1. cubic InCe3O in Pm-3m: MACE-MPA-0 (machine-learned potential) lowest zone-centre optic mode frequency (negative when imaginary) 77.13 1/cm
2. SiGe in Ama2, +1% uniaxial strain along [010]: GFN1-xTB (tight binding) lowest zone-centre optic mode frequency (negative when imaginary) 60.01 1/cm
3. RbLaHf2O6 in P4/mmm: DFT-PBE lowest zone-centre optic mode frequency (negative when imaginary) -69.67 1/cm
4. As2Se3, nanosheet, +1.6% uniaxial strain along a shortest lattice vector: DFT-r2SCAN (remark: doubtful: it relaxed to a cell whose proportions differ from the given one's by over 8%) lowest zone-centre optic mode frequency (negative when imaginary) 24.42 1/cm
5. ZrSi5C6 in P3m1: SevenNet-0 (machine-learned potential) lowest zone-centre optic mode frequency (negative when imaginary) 60.03 1/cm
6. trigonal ordered In0.5Al0.5N in P3m1: r2SCAN+D4 lowest zone-centre optic mode frequency (negative when imaginary) 150.8 1/cm
7. D022 TiAl3 in I4/mmm: EAM (force field) (remark: doubtful: it relaxed to a cell whose proportions differ from the given one's by over 8%) lowest zone-centre optic mode frequency (negative when imaginary) 159.5 1/cm
8. monoclinic GePb5C5Sn in Cm: MACE-MPA-0 (machine-learned potential) lowest zone-centre optic mode frequency (negative when imaginary) 53.71 1/cm